First-principles data

Task: estimate the DFT-r2SCAN result for AuCr2Se4 in Fd-3m (at 600 K).
Answer: heat-carrier mean free path (median) 34 nm, κ-weighted median phonon speed 1.6 km s⁻¹ and median lifetime of the phonons responsible for heat conduction 18 ps

Task: estimate the r2SCAN+rVV10 result for AlCuSe4Sn in I-4 (at T = 300 K).
Answer: heat-carrier mean free path (median) 98 nm, κ-weighted median phonon speed 2.0 km s⁻¹ and median lifetime of the phonons responsible for heat conduction 44 ps

Q: What does r2SCAN+rVV10 give for CdCu2Se2SnTe2 in Fmm2 (at T = 300 K)?
A: The heat-carrier mean free path (median) is 97 nm, the κ-weighted median phonon speed is 1.8 km s⁻¹ and the median lifetime of the phonons responsible for heat conduction is 51 ps.

Task: estimate the DFT-r2SCAN result for protoenstatite (MgO3Si) (at T = 600 K).
Answer: heat-carrier mean free path (median) 3.6 nm, κ-weighted median phonon speed 3.8 km s⁻¹ and median lifetime of the phonons responsible for heat conduction 0.98 ps

Q: What does DFT-r2SCAN give for CaGeO6W in P-31c (at T = 600 K)?
A: The heat-carrier mean free path (median) is 13 nm, the κ-weighted median phonon speed is 2.9 km s⁻¹ and the median lifetime of the phonons responsible for heat conduction is 4.2 ps.

Q: What does DFT-r2SCAN give for MgGa2SnN4 in I-42m (at 600 K)?
A: The heat-carrier mean free path (median) is 120 nm, the κ-weighted median phonon speed is 3.9 km s⁻¹ and the median lifetime of the phonons responsible for heat conduction is 26 ps.

Task: estimate the DFT-r2SCAN result for GdLu7O12 in I212121 (at 600 K).
Answer: heat-carrier mean free path (median) 64 nm, κ-weighted median phonon speed 2.6 km s⁻¹ and median lifetime of the phonons responsible for heat conduction 22 ps

Task: estimate the DFT-r2SCAN result for BaLa2O5Zn in I4/mcm (at T = 300 K).
Answer: heat-carrier mean free path (median) 15 nm, κ-weighted median phonon speed 2.4 km s⁻¹ and median lifetime of the phonons responsible for heat conduction 6.3 ps